compound & symmetry & system & functional & result \\
\hline
Ni3Cs4F10 & Cmce & at 300 K & r²SCAN+U & cutoff frequency for 50% of the phonon heat transport 34 1/cm; cutoff frequency for 90% of the phonon heat transport 179 1/cm \\
Sr4Ba3O7 & Immm & - & r2SCAN & percent change in lattice parameter a per 1% change in volume 0.33; axial strain εb (%) at a volume strain of 1% 0.33; percent c-axis strain at 1% volumetric strain 0.33 \\
BaRhP2O8 & C2/m & - & r2SCAN & percent change in lattice parameter a per 1% change in volume 0.52; axial strain εb (%) at a volume strain of 1% 0.05; percent c-axis strain at 1% volumetric strain 0.39 \\
MoGaCa2O6 & P2_1/c & - & r²SCAN+U and HSE06 & highest infrared-active longitudinal optical mode frequency 781 1/cm \\
Ti8SrBa7O24 & I4mm & - & r2SCAN & volumetric elastic modulus 117 GPa \\
double perovskite Ba2YSbO6 & Fm-3m & electrons & HSE06+SOC & thermoelectric power (TEP) at 900 K with doping of 1e+18 per cubic centimetre -556 uV/K; thermoelectric power (TEP) at 900 K with doping of 1e+19 per cubic centimetre -361 uV/K; thermoelectric power (TEP) at 900 K with doping of 1e+20 per cubic centimetre -197 uV/K; thermoelectric power (TEP) at 900 K with doping of 1e+21 per cubic centimetre -105 uV/K \\
Ca3In2As4 & Pnnm & at 300 K & r²SCAN+rVV10 & median speed of heat-carrying phonons along the highest-κ direction 1.9 km/s; median relaxation time of heat-carrying phonons along the highest-κ direction 7.9 ps \\
CdBeS2 & P-4m2 & electrons & r²SCAN+SOC & thermoelectric power (TEP) at room temperature with doping of 1e+18 per cubic centimetre -319 uV/K; thermoelectric power (TEP) at room temperature with doping of 1e+19 per cubic centimetre -140 uV/K; thermoelectric power (TEP) at room temperature with doping of 1e+20 per cubic centimetre -38 uV/K \\